Computed values

RPBE//r2SCAN+rVV10 gives the reaction TaCl5 → TaCl4* + Cl* (dissociative adsorption) on bare Mo(110) facet (surface supercell of 1.12 nm²) (remark: not checked against measurements; other bonds change too) an energy change on going from the separated reactants to the product of -2.84 eV.

rev-vdW-DF2 gives decomposition of adsorbed RuO(CH$_2$CHCHCH$_2$) to adsorbed RuO and adsorbed CH$_2$CHCHCH$_2$ on the Ru(0001) surface (remark: this method puts whole depositions too far uphill) a reaction energy at infinite separation of the adsorbed species of 0.10 eV.

ωB97M-V//r2SCAN+rVV10 gives the reaction [C8H18O3P]* + Ru(tmm)(CO)3 → [C8H18O3P]Ru(tmm)(CO)2* + CO (Ru(tmm)(CO)3 = tricarbonyl(trimethylenemethane)ruthenium) at a full inhibitor layer of octylphosphonic acid (bound by OctPO3H2 + OH* → PC8H18O3* + H2O; 0.7 per nm²) on methylated amorphous SiO2 (a model of SiOCH), with 2.8 Si-CH3 and 1.4 OH per nm² (1.45 nm² cell) (remark: not checked against measurements; one patch of a glass that a learned potential made; the separated products may be too high; the slab may have a lower form) a ΔE$_{rxn}$ (separated reactants → separated products) of 0.86 eV.